DFT results

PBE+D3 run on barium tin tetrafluoride (BaSnF4) (P4/nmm), Sb incorporated on the Sn sublattice, site fraction 1/4 (remark: doubtful) finished: total magnetic moment per cell = 0.333 μ_B, highest spin moment of any atom = 0.142 μ_B
PBEsol run on LiScTe4 (P2_1/c), Sb incorporated on the Te sublattice (next to 1 Li, 2 Sc and 1 Te), site fraction 1/16 (remark: doubtful: the moment doesn't fit the electron count, so bands are partly filled on this k-mesh) finished: total magnetic moment per cell = 0.552 μ_B, highest spin moment of any atom = 0.095 μ_B
PBE run on Pb3GeSi3C5 (P3m1), neutral Si vacancy (site 3 of 3), 36-atom cell (remark: doubtful) finished: total magnetic moment per cell = 0.180 μ_B, highest spin moment of any atom = 0.015 μ_B
PBE+D3(BJ) run on aluminium nitride (AlN) (F-43m), Cd incorporated on the Al sublattice, site fraction 1/27 finished: total magnetic moment per cell = 1 μ_B, highest spin moment of any atom = 0.125 μ_B
PBE+D3(BJ) run on silicon(IV) oxide (SiO2) (I-4m2), Ag incorporated on the Si sublattice (site 1 of 2), Ag doping level: 20% finished: total magnetic moment per cell = 1 μ_B, highest spin moment of any atom = 0.324 μ_B
LDA run on ordered In0.75Ga0.25Se0.75S0.25 (P3m1), neutral Ga on the S site, 32-atom simulation cell (remark: doubtful) finished: total magnetic moment per cell = 0.000 μ_B, highest spin moment of any atom = 0.000 μ_B
PBEsol run on barium metatitanate (BaTiO3) (Amm2), neutral vacancy on the Ti sublattice, biaxial ε∥ = -2.4% on (001), 30 atoms/cell (remark: doubtful) finished: total magnetic moment per cell = 3.959 μ_B, highest spin moment of any atom = 0.392 μ_B
r2SCAN run on GaAl2PAs2 (P3m1), neutral As vacancy (next to 4 Al), under +1.5% of biaxial strain in the (0001) plane (on the ordered crystal's own axes), 24-atom cell (remark: doubtful: the moment doesn't fit the electron count, so bands are partly filled on this k-mesh) finished: total magnetic moment per cell = 0.778 μ_B, highest spin moment of any atom = 0.054 μ_B
r2SCAN run on AuBe5-type ZrNi5 (F-43m), Mo incorporated on the Zr sublattice, site fraction 1/4 (remark: doubtful) finished: total magnetic moment per cell = 4.656 μ_B
LDA run on ordered Sc0.75Al0.25N (R-3m), neutral vacancy on the Al sublattice, 32-atom simulation cell (remark: doubtful) finished: total magnetic moment per cell = 0.312 μ_B, highest spin moment of any atom = 0.035 μ_B
PBE run on ordered InSb0.75As0.25 (P-43m), neutral As self-interstitial, 32-atom simulation cell (remark: doubtful: the moment doesn't fit the electron count, so bands are partly filled on this k-mesh) finished: total magnetic moment per cell = 0.650 μ_B, highest spin moment of any atom = 0.097 μ_B
r2SCAN run on Cd5S2SeTe2 (Cm), As substituting for Te (site 2 of 2), 1 in 6 (remark: doubtful: the moment doesn't fit the electron count, so bands are partly filled on this k-mesh) finished: total magnetic moment per cell = 0.542 μ_B, highest spin moment of any atom = 0.075 μ_B
PBE run on InAlGaN3 (Pmm2), neutral vacancy on the Ga sublattice, 24-atom simulation cell finished: total magnetic moment per cell = 3 μ_B, highest spin moment of any atom = 0.532 μ_B
r2SCAN+rVV10 run on Cs2MnTe2 (C2/c), Fe incorporated on the Mn sublattice, site fraction 1/6 finished: total magnetic moment per cell = 1 μ_B, highest spin moment of any atom = 4.349 μ_B
LDA run on Na4HgP2 (R-3m), neutral Na vacancy (10-fold site), 28-atom cell (remark: doubtful) finished: total magnetic moment per cell = 0.000 μ_B, highest spin moment of any atom = 0.000 μ_B
PBE+D3 run on indium gallium zinc oxide (InGaZnO4) (R3m), neutral vacancy on the In sublattice, 28-atom simulation cell finished: total magnetic moment per cell = 3 μ_B, highest spin moment of any atom = 0.528 μ_B
PBE+U run on moly disulfide (MoS2), Fe incorporated on the Mo sublattice in a sheet, site fraction 1/12 finished: total magnetic moment per cell = 2 μ_B, highest spin moment of any atom = 2.518 μ_B
PBE+D3(BJ) run on SbBr3 (R-3), Sn substituting for Sb, 1 in 8 finished: total magnetic moment per cell = 0.996 μ_B, highest spin moment of any atom = 0.264 μ_B
LDA run on trimagnesium diphosphide (Mg3P2) (P-3m1), neutral P self-interstitial, 30-atom simulation cell (remark: doubtful) finished: total magnetic moment per cell = 0.376 μ_B, highest spin moment of any atom = 0.103 μ_B
PBE+D4 run on ordered In0.5Ga0.5Se (R3m), neutral vacancy on the In sublattice, 28-atom simulation cell (remark: doubtful: the moment doesn't fit the electron count, so bands are partly filled on this k-mesh) finished: total magnetic moment per cell = 0.510 μ_B, highest spin moment of any atom = 0.082 μ_B
HSEsol run on Na3Cl2I (P-3m1), S incorporated on the I sublattice, (0001) biaxial strain ε∥ = +2.4% (ordered-cell indexing), 1 of 4 sublattice sites (remark: doubtful) finished: total magnetic moment per cell = 1 μ_B
PBE run on 2H graphite (carbon), neutral H interstitial, 36-atom simulation cell (remark: doubtful: the moment doesn't fit the electron count, so bands are partly filled on this k-mesh) finished: total magnetic moment per cell = 0.702 μ_B, highest spin moment of any atom = 0.047 μ_B
vdW-DF-C09 run on Mo2SSe3 (P3m1), In substituting for Mo (next to 6 Se), under -0.75% of biaxial strain in the (0001) plane, 12.5% In (remark: doubtful) finished: total magnetic moment per cell = 0.370 μ_B, highest spin moment of any atom = 0.078 μ_B
PBE run on Sc2InGaN4 (Pmm2), C substituting for N (site 1 of 4), 1 in 16 (remark: doubtful) finished: total magnetic moment per cell = 0.461 μ_B, highest spin moment of any atom = 0.075 μ_B
PBE+U run on MnP2GeSe6, neutral Se vacancy in a sheet, 30-atom cell finished: total magnetic moment per cell = 15 μ_B, highest spin moment of any atom = 4.486 μ_B
r2SCAN run on copper chromium disulfide (CuCrS2) (R3m), neutral Cu on the Cr site, 28-atom simulation cell finished: total magnetic moment per cell = 16.03 μ_B, highest spin moment of any atom = 3.021 μ_B
LDA run on β-carborundum, Ga incorporated on the Si sublattice, site fraction 1/16 (remark: doubtful) finished: total magnetic moment per cell = 0.279 μ_B, highest spin moment of any atom = 0.033 μ_B
LAK run on Mg2PCl (P3m1), neutral vacancy on the Cl sublattice, 36-atom simulation cell finished: total magnetic moment per cell = 1 μ_B, highest spin moment of any atom = 0.056 μ_B
PBEsol run on GeSi2N4 (Cc), neutral vacancy on the N sublattice (site 3 of 4), 28-atom simulation cell finished: total magnetic moment per cell = 1 μ_B, highest spin moment of any atom = 0.278 μ_B
PBE run on ordered Hf0.25Zr0.75O2 (Pmm2), neutral vacancy on the Zr sublattice (site 2 of 2), 24-atom simulation cell finished: total magnetic moment per cell = 4 μ_B, highest spin moment of any atom = 0.581 μ_B
PBEsol run on Ba2SnTiO6 (Amm2), neutral vacancy on the Ba sublattice, 30-atom simulation cell (remark: doubtful: the moment doesn't fit the electron count, so bands are partly filled on this k-mesh) finished: total magnetic moment per cell = 0.906 μ_B, highest spin moment of any atom = 0.091 μ_B
PBE run on marcasite-type ruthenium diantimonide, neutral Ru on the Sb site, 24-atom simulation cell (remark: doubtful: the moment doesn't fit the electron count, so bands are partly filled on this k-mesh) finished: total magnetic moment per cell = 1.109 μ_B, highest spin moment of any atom = 0.730 μ_B